{"formula": "β-Mo₂N, clean (001) surface", "case": "ordered monolayer of the phosphonic acid C18H39O3P (R-PO(OH)2 → RPO3H* + ½ H2, R = octadecyl), 3.69 molecules per nm², 2 per cell", "xc": "rev-vdW-DF2", "remark": "this kind of calculation missed its lab check; r2SCAN+rVV10's magnetism here may be an artefact; such changes were mostly too negative; protons moved, so the layer isn't quite the equation's product", "work-function modification Δϕ due to the coating [eV]": -1.18}
{"formula": "amorphous oxide with a metal composition of In:Ga:Zn = 3:1:2", "case": "In atom (bonded to 5 O; to 6 O without the defect; 2.35 Å from the defect) at an O vacancy (charge +2; the missing O was bonded to 4 In; nearest metals In at 2.3 Å, In at 2.4 Å, In at 2.5 Å, In at 2.6 Å and Ga at 3.5 Å)", "xc": "r2SCAN", "remark": "such values missed their lab check, which had only other elements; a learned potential made the glass", "indium-115 quadrupolar coupling C_Q [MHz]": -135, "quadrupolar asymmetry parameter η_Q": 0.76}
{"formula": "amorphous In-Ga oxide (In:Ga = 1:5)", "case": "O atom (bonded to 1 In and 2 Ga; 3.69 Å from the defect) at interstitial H (charge -1; as a hydroxyl; nearest metals Ga at 2.5 Å, Ga at 2.5 Å, Ga at 2.6 Å, Ga at 2.6 Å and Ga at 2.9 Å)", "xc": "HSE06 on r²SCAN geometries", "remark": "such values missed their lab check; a learned potential made the glass; metals trap two of the electrons, and in HSE06 such forms are almost never as stable as charge +1; includes a lasting rearrangement of the glass", "¹⁷O quadrupole coupling C_Q (eQV_zz/h) [MHz]": 5.52}
{"formula": "germanium-I", "case": "vanadium interstitial defect, at the measured lattice, charge +2, spin 3/2, about Td symmetry, nucleus: Ge with 4 Ge at 2.44 to 2.45 Å, 6.19 Å from the atom with the most spin, mean of 12 alike", "xc": "HSE06", "net unpaired spin inside the atomic Voronoi polyhedron [electrons]": 0.002}
{"formula": "O-adsorbed Ir(111) (θ = 1.3 O/nm², initially adsorbate-free surface)", "case": "reaction H2O(g) → O(surface) + H2(g), 0.76 nm² cell", "xc": "rev-vdW-DF2//r²SCAN+rVV10", "remark": "r2SCAN+rVV10 missed its lab check", "mean reaction energy between zero coverage and this coverage [eV]": 0.49}
{"formula": "gaseous BF3(py)", "case": "name: trifluoro(pyridine)boron", "xc": "binary-encounter-Bethe (BEB) theory on G0W0 levels//ωB97X-D3(BJ)", "remark": "not checked against measurements", "total cross section for ionization by electron impact at 100 eV [Å²]": 16.9, "total cross section for ionization by electron impact at 200 eV [Å²]": 14.4, "total cross section for ionization by electron impact at 500 eV [Å²]": 8.99, "total cross section for ionization by electron impact at 1000 eV [Å²]": 5.59}
{"formula": "interstitial hydrogen near the interface of nitridated SiO₂ on 4H-polytype SiC(11-20)", "case": "6.8 Å into the 4H-SiC from interface 2, bonded to 1 C at charge +1, bonded to 4 Si at charge -1, Fermi level at the VBM of 4H-SiC, against H2 molecules", "xc": "r2SCAN", "remark": "one site in one model; its depth differs with its charge; not checked against measurements", "E^f (q = -1) [eV]": 3.83}
{"formula": "the reaction AlCl* + H* → Al* + HCl* on Al-terminated D023-ZrAl3(110)", "xc": "harmonic transition-state theory on r²SCAN+rVV10//rev-vdW-DF2", "remark": "the same calculation in rev-vdW-DF2 missed its lab check on barriers; only an estimate, as no saddle converged", "lg(k_f/s⁻¹) at 200 °C, site-normalised, unit coverages": -8.2, "lg(k_f/s⁻¹) at 300 °C, site-normalised, unit coverages": -4.3, "lg(k_f/s⁻¹) at 400 °C, site-normalised, unit coverages": -1.6, "log10(k_rev/s⁻¹) at 300 °C, per site at unit coverages": 9.3}
{"formula": "zinc blende Zn0.67Mg0.33O with Li on 8.33% of the cation sites and compensating vacancies on 4.17% of the O sites", "case": "stress-free, one quasi-random Zn28Mg16Li4O46 cell", "xc": "PBEsol", "remark": "not checked against measurements", "lattice constant a [Å]": 4.562}
{"formula": "elementary step Mo(OH)Cl₄(ads) + H(ads) → MoCl₄(ads) + H₂O(ads) on tetragonal MoSi₂(110) (Mo/Si termination)", "xc": "rev-vdW-DF2", "remark": "this method puts whole depositions too far uphill", "reaction energy relative to isolated adsorbed species, without coadsorbate interactions [eV]": 0.02}
{"formula": "4H-SiC(0001) with a full monolayer of hydrogen atop the surface silicon atoms", "case": "F atom (bonded to Si of the surface; one of 2 alike) of reacted ClF3 (split into ClF (with no bond to the surface) and 2 × F (on Si)), coverage 1.02 per nm²", "xc": "PBEsol ΔSCF on r²SCAN+rVV10 geometries", "remark": "other products may be lower", "F 1s core-level binding energy (CLBE, from the surface's pre-adsorption vacuum level, aligned to one measured peak) [eV]": 690.72}
{"formula": "monoclinic HfO2", "sg": "P21/c", "case": "Sr on Hf's site next to W on Hf's site, charge -2, spin 1, about C1 symmetry, nucleus: O with 2 Hf at 2.04 to 2.09 Å and 1 W at 2.08 Å, 2.08 Å from the atom with the most spin", "xc": "PBEsol on HSE06 geometries", "¹⁷O isotropic hyperfine coupling constant [MHz]": 3.10, "anisotropic part b of the ¹⁷O hyperfine interaction (A∥ = a_iso + 2b) [MHz]": -2.31, "¹⁷O quadrupole coupling constant [MHz]": -2.82, "net unpaired spin inside the atomic Voronoi polyhedron [electrons]": 0.083}
{"formula": "Ga₂O₃ in the amorphous phase", "case": "O atom (bonded to 2 Ga; to 3 Ga without the defect; 1.68 Å from the defect) at an O vacancy (charge +2; the missing O was bonded to 3 Ga; nearest metals Ga at 1.6 Å, Ga at 2.0 Å, Ga at 2.1 Å, Ga at 3.6 Å and Ga at 3.6 Å)", "xc": "r2SCAN", "remark": "such values missed their lab check; a learned potential made the glass; includes a lasting rearrangement of the glass; the sign means little, as η is near 1", "¹⁷O quadrupole coupling C_Q (eQV_zz/h) [MHz]": 5.22, "quadrupolar asymmetry parameter η_Q": 0.99}
{"formula": "polar orthorhombic (Pca21) HfO2 with Er on 6.25% of the cation sites and compensating vacancies on 1.56% of the O sites", "case": "(001) film at 0% biaxial strain, one quasi-random Hf30Er2O63 cell, uniform polarization reversal with the polar and spacer layers swapping roles", "xc": "LDA", "remark": "not checked against measurements", "energy of the switched state relative to the initial state, with the dopant sites unchanged [meV per formula unit]": 17.2, "half the switched polarization along c [μC/cm²]": 51.8}
{"formula": "pristine (111) facet of Au", "case": "ordered monolayer of the sulfonic acid C4H10O3S (R-SO3H → RSO3* + ½ H2, R = butyl), 3.92 molecules per nm², 2 per cell", "xc": "rev-vdW-DF2", "remark": "this kind of calculation missed its lab check; such changes were mostly too negative; without the herringbone reconstruction", "work-function modification Δϕ due to the coating [eV]": -0.30}
{"formula": "Ru(acac)3 adsorbed on Ru(0001) precovered with 5.7 NH per nm²", "case": "1.59 nm² cell, acac: acetylacetonate", "xc": "r²SCAN+rVV10//rev-vdW-DF2", "remark": "the same calculation in rev-vdW-DF2 missed its lab check on clean surfaces", "adsorbate binding energy (negative = attractive) [eV]": -2.70, "ΔΔE_ads vs. clean surface (positive = weaker binding) [eV]": 1.10}